Calculations on a Ga atom (with a share of the trapped electrons; neighbours O at 1.87, 1.93, 1.97 and 2.28 Å; nearest metal Ga at 2.51 Å; 1.59 Å from the defect) at an O vacancy (charge 0; the missing O was bonded to 1 In and 2 Ga; nearest metals Ga at 1.6 Å, Ga at 1.8 Å, In at 2.3 Å, Zn at 2.9 Å and Zn at 3.0 Å) in InGaZnO4 in the amorphous phase with LAK on r2SCAN geometries (remark: such values missed their lab check; a learned potential made the glass) yield a ⁷¹Ga quadrupole coupling C_Q (eQV_zz/h) of -25.4 MHz and an EFG asymmetry parameter η of 0.57.

Calculations on the gas-phase reaction Hf(N(CH3)2)4 → Hf(CH3NCH2)(N(CH3)2)2 + HN(CH3)2 with ωB97M(2)//PBE0-D3(BJ) (remark: the same calculation in ωB97M-V missed its lab check on main-group barriers; the saddle lies below the separated products) yield a ΔH‡ at 298 K for one step of 157.1 kJ mol⁻¹.